Computed values

GFN1-xTB (tight binding) gives trigonal AlIn5P4As2 in P3m1 ((11-20) plane strained biaxially by +2%) an elastic strain energy of 6.526 meV/atom and a ⟨σ_∥⟩ (tension positive) of 2.035 GPa.
N12 predicts that trigonal BiZn2CdSb in P-3m1 ((0001) plane strained biaxially by -1.5%) has a mean density of states in a window of roughly ±0.2 eV centred on E_F of 0.353 states/eV per atom, an elastic strain energy of 3.402 meV/atom and a ⟨σ_∥⟩ (tension positive) of -1.311 GPa.